Computed values

According to DFT (r2SCAN), IrAu2Zn6 (C2/m, monoclinic) has a N(EF) including spin-orbit coupling of 0.25 per eV per atom. At the DFT (r2SCAN) level, K2Zn2Be2Si3O11 (Imma) shows a density of states effective mass for electrons of 0.54 m_0, a conduction band effective density of states Nc at room temperature of 9.9e+18 cm^-3, a gap to the next-higher conduction band of 1.41 eV, a hole mass of 11 m_0, a m*_DOS,h of 12 m_0 and an effective density of states in the valence band at room temperature of 1e+21 cm^-3. At the DFT (r2SCAN) level, Na2PuO4 (Pbam, orthorhombic) shows an effective density of states in the valence band at room temperature of 7.8e+20 cm^-3, an energy separation to the next valence band of the same spin of 0.00 eV and an E_VBM − E_VBM(opposite spin) of 0.78 eV. According to DFT (r2SCAN), Ba2Au7Ge (P-4m2) has a Drude plasma energy ħΩ_p of 3.69 eV, an RMS Fermi velocity of 7.01 ×10⁵ m/s, a ρ0λ product of 26.3 ×10⁻¹⁶ Ω m², a plasma frequency along the direction where it is lowest of 2.08 eV, a largest intraband plasma frequency of 4.27 eV and a product of bulk resistivity and mean free path (ρ0λ) along the optimal axis of 19.7 ×10⁻¹⁶ Ω m². According to r2SCAN+U, LaCoTeO6 (P312, trigonal) has a magnitude of the Co quadrupole coupling constant of 4.89 MHz, a maximum cobalt nuclear quadrupole resonance (NQR) frequency of 1.05 MHz, a principal component of the electric field gradient at the tellurium site of 3.82 ×10²¹ V/m², a quadrupole asymmetry parameter for tellurium of 0.00, a principal component of the electric field gradient at the oxygen site of -9.36 ×10²¹ V/m² and a quadrupole asymmetry parameter for oxygen of 0.95. At the r2SCAN+rVV10 level, FrCuO (Cmcm, orthorhombic) shows an energy above the hull (EAH) of 0.0 meV/atom, a theoretical density of 6.41 g/cc and a formation energy with SOC of -1.049 eV per atom. According to DFT (r2SCAN), MgZn2-type TbRe2 has a N(EF) including spin-orbit coupling of 0.73 per eV per atom. According to r2SCAN+rVV10, Ni2PdSe6 (C2/m, monoclinic) has an unscreened free-carrier plasma energy ħω_p of 4.04 eV, a minimum unscreened plasma energy over polarizations of 3.76 eV, a lowest plasmon excitation energy of 20.86 eV, a plasmonic quality factor −ε1/ε2 at 633 nm of 0.31, a solar-weighted absorptance of an optically thick sample of 35 % and a visible light transmittance of a 10 nm film of 20 %. At the DFT (r2SCAN) level, PdAuAl (P-62m, hexagonal) shows a mean Bader atomic volume of palladium of 18.6 Å3, a mean Bader atomic volume of gold of 21.4 Å3 and a mean Bader atomic volume of aluminum of 6.2 Å3. At the r2SCAN+rVV10 level, C9H4Br3N (P21/c) shows an energy above the hull (EAH) of 302 meV/atom, an energy of cohesion of 5.09 eV per atom and a theoretical density of 2.63 g/cc. At the r2SCAN+rVV10 level, the 193Ir Mössbauer resonance in TiIrTe4 (P2/m, monoclinic) shows a δ(Ir) relative to metallic Ir of -0.91 mm/s. According to DFT (r2SCAN), ZrTi2Rh (Immm, orthorhombic) has a resistivity × MFP, worst axis of 27.3 ×10⁻¹⁶ Ω m². According to DFT (r2SCAN), Ca5Cu6O12 (P2/c, monoclinic) has a net magnetization of 0.00 μB per atom. According to r2SCAN+rVV10, Fr2ZnBr4 (P21/m, monoclinic) has a closest Zn–Br contact distance of 2.40 Å and a closest Fr–Br contact distance of 3.60 Å. At the r2SCAN shifted to the HSE06 gap level, K2MgZrMo4O16 (C2/m, monoclinic) shows a long-wavelength index of refraction of 1.85, an optical dielectric constant of 3.41, an optical constant n at 589 nm of 1.89, a long-wavelength Δn of 0.045, a Δn at 589 nm of 0.047 and an Abbe number (νd) of 28. At the DFT (r2SCAN) level, MgAgZnAl2 (I4mm, tetragonal) shows an avg. Bader charge (Mg) of 1.57 e, an avg. Bader charge (Ag) of -1.70 e, an avg. Bader charge (Zn) of -1.33 e and an avg. Bader charge (Al) of 0.73 e. According to DFT (r2SCAN), Ti2CrIr2AgAl2 (P-4m2, tetragonal) has an Ag 4d electron count per atom (filled states) of 9.7, a normalized first moment of the occupied Ag 4d projected density of states about EF of -6.14 eV, an Al 3p electron count per atom (filled states) of 2.5 and a normalized first moment of the occupied Al 3p projected density of states about EF of -3.92 eV. According to r2SCAN+rVV10, CsCe2CuTeSe3 (Cmcm, orthorhombic) has a net magnetization of 0.00 μB per atom. At the r2SCAN+U level, CaLaFeVO6 (Pc, monoclinic) shows a bulk modulus B0 of 183 GPa. At the DFT (r2SCAN) level, La2RhAl7 (P-4m2, tetragonal) shows a La 5d partial density of states at the Fermi level per eV per La atom of 0.52, a La 4f partial density of states at the Fermi level per eV per La atom of 0.068, a Rh 4d partial density of states at the Fermi level per eV per Rh atom of 0.52 and an Al 3p partial density of states at the Fermi level per eV per Al atom of 0.20. According to r2SCAN+rVV10, Tl2BaSnTe4 (I-42m, tetragonal) has a closest Sn–Te contact distance of 2.80 Å, a closest Tl–Te contact distance of 3.37 Å and a closest Ba–Te contact distance of 3.45 Å. At the DFT (r2SCAN) level, Zr4AlPN2 (P-6m2, hexagonal) shows a DOS at the Fermi level of 0.28 per eV per atom. At the DFT (r2SCAN) level, Nb5W4Rh (P4/mmm, tetragonal) shows an average volume per atom of 16.7 Å3/atom. At the r2SCAN+rVV10 level, C12H12ClCuN5O6 (P-1, triclinic) shows a magnitude of the Cl quadrupole coupling constant of 0.904 MHz and a maximum chlorine nuclear quadrupole resonance (NQR) frequency of 0.488 MHz. According to hybrid DFT (HSE06), FrAmTe4 (P4/nbm, tetragonal) has a calculated energy band gap of 0.29 eV. At the r2SCAN shifted to the HSE06 gap level, KAtO3 (R3m) shows a long-wavelength index of refraction of 2.31, an optical dielectric constant of 5.34, an optical constant n at 589 nm of 2.66, a long-wavelength Δn of 0.163, a Δn at 589 nm of 0.389 and an E_onset (direct absorption, α = 1/μm) of 2.11 eV. According to r2SCAN+rVV10, YMg2Sb2 (P-3m1, trigonal) has an ε2^inter(3 eV) of 9.8 and an ε2^inter(5 eV) of 11. At the DFT (r2SCAN) level, NaOCN (sodium cyanate) (R3m, rhombohedral) shows a principal component of the electric field gradient at the oxygen site of 11.6 ×10²¹ V/m², a quadrupole asymmetry parameter for oxygen of 0.00, a magnitude of the O quadrupole coupling constant of 7.15 MHz, a maximum oxygen nuclear quadrupole resonance (NQR) frequency of 2.15 MHz, a principal component of the electric field gradient at the nitrogen site of -0.99 ×10²¹ V/m² and a quadrupole asymmetry parameter for nitrogen of 0.00. At the DFT (r2SCAN) level, Heusler Ni2NbAl shows an abs. cross section per particle volume (small sphere in water, 400–700 nm) of 8.7 μm²/μm³ and an abs. cross section per particle volume (small sphere in water, 700–1350 nm) of 6.1 μm²/μm³. At the r2SCAN+rVV10 level, Tl2InGaTe4 (I-42m) shows a Tl 6s electron count per atom (filled states) of 1.9, a barycentre of the filled part of the Tl 6s band referenced to the valence band edge Ev of -4.95 eV, a Tl 6p electron count per atom (filled states) of 1.1, an In 5s electron count per atom (filled states) of 1.1, a barycentre of the filled part of the In 5s band referenced to the valence band edge Ev of -5.86 eV and an In 5p electron count per atom (filled states) of 1.7. According to DFT (r2SCAN), BaAu2Ga5 (C2/m, monoclinic) has a Ba 5d partial density of states at the Fermi level per eV per Ba atom of 0.26, an Au 5d partial density of states at the Fermi level per eV per Au atom of 0.091, a Ga 4s partial density of states at the Fermi level per eV per Ga atom of 0.070 and a Ga 4p partial density of states at the Fermi level per eV per Ga atom of 0.26. According to r2SCAN shifted to the HSE06 gap, KNa4CuO2Te (P4/mmm, tetragonal) has a long-wavelength index of refraction of 1.90, an optical dielectric constant of 3.60, an optical constant n at 589 nm of 2.01, a long-wavelength Δn of 0.068, a Δn at 589 nm of 0.079 and an E_onset (direct absorption, α = 1/μm) of 2.64 eV.